Computed values

At the DFT (r2SCAN) level, the (201) surface of Pb7CuTi15NbO40 [Cm] shows an E$_{surf}$ of 0.8 J/m^2.
At the DFT (r2SCAN) level, a (0001) slab of MgW$_{2}$CN$_{2}$ [No. 194] shows an E$_{surf}$ of 2.8 J/m^2.
At the DFT (r2SCAN) level, a (0001) slab of WRu$_{7}$ [No. 187] shows an E$_{surf}$ of 2.8 J/m^2.
According to DFT (r2SCAN), a (21$\bar{3}$0) slab of ScSn$_{2}$ [No. 180] has an E$_{surf}$ of 0.8 J/m^2.
At the DFT (r2SCAN) level, a (001) slab of SrY$_{3}$Ge$_{4}$ [No. 59] shows an E$_{surf}$ of 0.3 J/m^2.
At the DFT (r2SCAN) level, a (112) slab of Li$_{16}$O$_{7}$(O$_{2}$) [No. 139] shows an E$_{surf}$ of 0.6 J/m^2.
At the DFT (r2SCAN) level, a (10$\bar{1}$4) slab of ordered LiTa$_{0.25}$Nb$_{0.75}$O$_{3}$ [No. 146] shows an E$_{surf}$ of 0.9 J/m^2.
According to DFT (r2SCAN), a (011) slab of K$_{2}$(NO$_{2}$)(NO$_{3}$) [No. 31] has an E$_{surf}$ of 0.2 J/m^2.